Calculated properties

According to r2SCAN, NaTa<sub>4</sub>O<sub>8</sub> (Cm) has a bulk modulus of 182 GPa.
At the PBEsol level, TbZrSb (I4/mmm) shows a bulk modulus of 89 GPa.
According to r2SCAN, BaSrZr<sub>2</sub>O<sub>6</sub> (Cmmm) has a bulk modulus of 157 GPa.
According to r2SCAN, MgS<sub>2</sub>O<sub>7</sub> (P-1) has a bulk modulus of 37 GPa.